First-principles data

## hydroxylated α-cristobalite SiO2(101) (single silanols, 4.9 OH/nm²), C atom (in C12H33N4Ti; bonded to 3 H and C; one of 4 alike) of reacted Ti(NEtMe)4 (turned into C12H33N4Ti (with H from the slab, on O)), coverage 0.61 per nm²
HSE06 ΔSCF on r2SCAN+rVV10 geometries results
remark: not checked against measurements; other products may be lower
core-level C 1s binding-energy shift (relative to C bonded to 3 H and C in gaseous Ti(NEtMe)4): 0.14 eV

## Ru(10-10) without adsorbates, recoil ejection of Ru from the surface, kick along the outward normal to the Ru atom, which has 10 Ru-Ru bonds to the surface and lies 0.68 Å below the highest atom, 0.92 nm² cell at 0 K
PBEsol on r2SCAN geometries results
remark: the same calculation in r2SCAN missed its lab check on differences between elements' cohesive energies
frozen-atom removal energy (to take neutral Ru far away with every atom frozen): 9.93 eV

## Si(100)-(2×1), with one OH and one H on each dimer, and every OH on the same side of the row, reaction O-H* + Zr(NMe2)4 → O-Zr(NMe2)3* + HNMe2 (first ligand exchange), 1.18 nm² cell
r2SCAN+rVV10 results
remark: its k-points omit Γ, so the gap may be too wide
highest occupied level of the slab (before the step, relative to vacuum): -4.94 eV
lowest unoccupied level of the slab (before the step, relative to vacuum): -3.39 eV

## fluorinated α-Al2O3(0001), with 10.2 F per nm², ligand transfer F* + HI → I* + HF, which hands I to a top Al atom (originally bonded to 2 O and 2 F), 1.37 nm² cell
r2SCAN+rVV10 results
remark: not checked against measurements; the starting site has a lower form
energy of the most strongly bound state found (relative to the separated reactants): -0.60 eV
reaction energy (from the most strongly bound state found to the separated products): 0.89 eV

## Mo [Im-3m, #229], ordered alloy formed by replacing 1 out of every 16 Mo atoms with Mg, neutral Mo15Mg cell of symmetry Pm-3m, in tension along [100], other stresses relaxed
DFT (r2SCAN) results
transverse strain (perpendicular to the load and to [010], at 13.6% tensile strain): -3.7 %
transverse strain (perpendicular to the load and to [010], at 15% tensile strain): -4.2 %
transverse strain (perpendicular to the load and to [010], at 17.5% tensile strain): -5.2 %

## Zr–N bond scission by HF(aq) in the ZrF3-NH2 cluster model of an oxidized Zr nitride surface, 3 further explicit waters, etchant at 1 mol/L, a path on which the metal first binds the new group
ωB97M-V/SMD//B3LYP-D4 results
remark: this method missed its lab check; includes the metal's uptake of water; the metal may hold too few waters
electronic energy of the reactant complex relative to the separated reactants: -200.7 kJ/mol
electronic energy of the first transition state relative to the separated reactants (Zr-F forms and H transfer): -178.7 kJ/mol
electronic energy of the intermediate relative to the separated reactants (with the bond whole and a new group other than water on the metal): -247.0 kJ/mol
electronic energy of the second transition state relative to the separated reactants (Zr-N breaks): -209.4 kJ/mol
electronic energy of the product complex relative to the separated reactants: -255.8 kJ/mol

## interstitial O near the interface of SiO2 on Si(001), 0.4 Å into the Si from interface 1, bonded to 2 Si at charge +2, bonded to 2 Si at charge -2
hybrid DFT (HSE06) results
remark: one site in one model; its rebonding leaves an atom further out short of a bond
net spin moment (charge state -1): 1 μB
length of the O atom's shortest bond, to Si (charge state -1): 1.592 Å
intrinsic atomic orbital (IAO) charge of the O atom (charge state -1): -0.93 e
largest Hirshfeld spin of one atom, on Si (charge state -1): 0.51 μB

## reaction Zr(CH3)* + H* → Zr* + CH4* on Si-terminated ZrSi2(021) (axes c < a < b)
RPBE//rev-vdW-DF2 results
remark: only an estimate, as no saddle converged
activation barrier from the separately adsorbed reactants: 0.98 eV

## amorphous indium gallium zinc oxide with an atomic ratio of In:Ga:Zn = 1:4:1, O atom (neighbours Ga at 1.81 Å (which has 4 O), Ga at 1.88 Å (5 O), Zn at 2.07 Å (5 O)), defect-free, quenched sample 5, 1 eV broadening, energy scale calibrated to ZnO's measured peak
LAK with a full core hole on r2SCAN geometries results
remark: such values missed their lab check; a learned potential made the glass
onset of the O K-edge absorption (where the cross-section reaches 0.25 Mb): 532.26 eV
centroid of the O K-edge absorption (over 528 to 548 eV): 538.89 eV
peak energy of the O K-edge absorption (1st of 4 peaks): 534.0 eV
peak energy of the O K-edge absorption (2nd of 4 peaks): 537.6 eV
peak energy of the O K-edge absorption (3rd of 4 peaks): 541.2 eV
peak energy of the O K-edge absorption (4th of 4 peaks): 545.6 eV

## the second transition state in the aqueous cleavage of the Si-H bond of SiH(SiH3)2-H (a cluster model of silicon) by water, 6 further explicit waters, in pure water, associative path; at this point: Si-H breaks and 2 H transfers
ωB97M-V/SMD//B3LYP-D4 results
Si-H Wiberg bond order (bond to the leaving group): 0.40
intrinsic atomic orbital charge on the central Si: 0.53 e
intrinsic atomic orbital charge on the leaving H: -0.33 e

## fcc Cu Σ5 (001) twist grain boundary containing Ga, one solute atom per 0.64 nm²
RPBE results
remark: the same calculation in r2SCAN missed its lab check
segregation energy from a substitutional site in bulk Cu (negative if bound) (most stable site): -0.11 eV

## (CH3)3CNH2 adsorbed on Ir(111) precovered with 2.5 Me-amd per nm², 1.61 nm² cell, Me-amd: N,N'-dimethylacetamidinate
rev-vdW-DF2 results
remark: this method missed its lab check on clean surfaces; the clean surface's cell may differ in width
change in adsorption energy from the clean surface (positive if weaker): 0.57 eV